MACE-MPA-0 (machine-learned potential) run on triclinic RuPb4P4 (P1) finished: V/N = 24.9 Å³ per atom
SOGGA run on hexagonal TiNbGe (P-62m) finished: E_form = -0.66 eV per atom
DFT-r2SCAN run on hexagonal Ca2InCuP2 (P-6m2), same cell size and shape as Ca2AuCuP2 finished: calculated VBM–CBM gap = 0.00 eV
N12-SX run on cubic SrYIr4 (F-43m) finished: V/N = 18.5 Å³ per atom
mBEEF run on Ca2MoInN (P4/mmm) (remark: doubtful: the cell isn't fully relaxed) finished: DOS within ~0.2 eV of EF = 0.577 states/eV per atom, spin polarisation in the vicinity of the Fermi level = -57.08 %, highest spin moment of any atom = 1.701 μB
PET-MAD-S 1.6 (machine-learned potential) run on monoclinic BaAgBiS3 (P21/m) finished: K0 = 42 GPa
DFT-r2SCAN run on orthorhombic Hf3B4 (Immm) finished: ρ = 11.84 g/cm^3, mean nearest-neighbour distance = 2.125 Å, unit-cell edge length a = 3.181 Å, length of lattice vector b = 3.492 Å, c lattice constant = 14.62 Å, mean first-shell distance at the Hf site = 2.536 Å
AM05 run on rhombohedral K2MgGeCl6 (R-3) finished: calculated VBM–CBM gap = 3.27 eV
DFT (LDA) run on tetragonal LiAgGa2S4 (I-42m), +1.2% isotropic strain within the (001) plane finished: lowest zone-centre optic mode frequency (negative when imaginary) = 62.90 cm^-1
DFT (LDA) run on PbAg2S2 (P-3m1) finished: elastic tensor component C44 = 28.02 GPa, ν_VRH = 0.367, longitudinal sound velocity vl (polycrystalline) = 3.733 km/s, transverse acoustic velocity vT in polycrystalline form = 1.710 km/s, θD^el = 209.3 K
DFT-r2SCAN run on orthorhombic dicobalt nitride (Pnnm), shear strain of +1.8% between the [010] and [100] directions finished: lowest zone-centre optic mode frequency (negative when imaginary) = 119.5 cm^-1
r2SCAN-L run on rhombohedral SrMgNH (R3m) (remark: doubtful) finished: hole effective mass (harmonic mean over directions) = 1.761 m₀